Calculated properties

1. La3 Ni4 Si4 [Immm], r2SCAN-relaxed structure, a < b < c: PBEsol + Boltzmann transport with a constant mean free path (remark: the same calculation in r2SCAN missed its lab check; a component's sign depends on the scattering that is assumed) ordinary low-field Hall coefficient R_H for B ∥ a at 295 K (negative for electrons) 1.48 ×10⁻¹⁰ m³/C, ordinary low-field Hall coefficient R_H for B ∥ b at 295 K (negative for electrons) 1.87 ×10⁻¹⁰ m³/C, normal Hall coefficient at 295 K in a weak magnetic field parallel to c (negative for n-type conduction) -0.055 ×10⁻¹⁰ m³/C, ordinary R_H at 295 K (low-field limit, directional average, negative if electron-like) 1.10 ×10⁻¹⁰ m³/C
2. IGZO [P2/m], tungsten-vacancy pair (WIn–VZn), Ga/Zn order: rows, net charge: +2, spin: 1/2, site: In (6 O, d_avg = 2.19 Å), approx. point group: C1: PBEsol on HSE06 geometries (remark: not fully relaxed) net unpaired spin on all gallium atoms combined -0.01 electrons, net unpaired spin on all indium atoms combined 0.00 electrons, net unpaired spin on all oxygen atoms combined 0.97 electrons, net unpaired spin on all tungsten atoms combined 0.00 electrons, net unpaired spin on all zinc atoms combined 0.05 electrons
3. gas-phase ion-pair formation e⁻ + SeH(SMe) → Se(SMe)⁺ + H⁻ + e⁻: r²SCAN-D4//ωB97X-D3(BJ) (remark: not checked against measurements) E_th (thermochemical, 0 K) 10.46 eV
4. Ru(0001), with a quarter layer of O in hcp hollows (2×2), Cl atom (bonded to Mo, and to 2 Ru of the surface) of intact adsorbed MoOCl4, coverage 0.99 per nm²: PBEsol ΔSCF on r²SCAN+rVV10 geometries (remark: its lab check passed, but had no case like this; at best metastable, as a reacted form is lower) binding energy of the Cl 2p3/2 photoemission line (zero at the Fermi level, calibrated using one measured line) 198.92 eV
5. wurtzite GaN alloyed with B at 4.17% of the cation sites, (0001) epitaxial film, +3% biaxial strain, alloy modeled by one Ga₄₆B₂N₄₈ SQS: PBEsol (remark: not checked against measurements) piezoelectrically stiffened longitudinal sound velocity along the c axis 7.72 km/s
6. gaseous SnCl(OtBu), name: (tert-butoxo)chlorotin: ωB97M-V//ωB97X-D3(BJ) (remark: not checked against measurements) adiabatic ionization energy 8.94 eV
7. Ga₂O₃ in the amorphous state, Ga atom (bonded to 5 O; 3.55 Å from the defect) at an O vacancy (charge 0; the missing O was bonded to 3 Ga; nearest metals Ga at 1.6 Å, Ga at 1.6 Å, Ga at 1.9 Å, Ga at 3.4 Å and Ga at 3.5 Å): r2SCAN (remark: such values missed their lab check; a learned potential made the glass) C_Q (e²qQ/h) of ⁷¹Ga 16.7 MHz, electric field gradient asymmetry parameter 0.19
8. second transition state in the aqueous cleavage of the P-O bond of PO(OH)2-OSi(OH)3 (a cluster model of phosphosilicate glass) by HF2⁻, 3 further explicit waters, etchant at 1 mol/L, associative path; at this point: P-O breaks and 3 H transfers: ωB97M-V/SMD//B3LYP-D4 P-O WBO (bond to leaving group) 0.30, IAO atomic charge at the P centre 2.26 e, leaving O atom charge (IAO) -0.99 e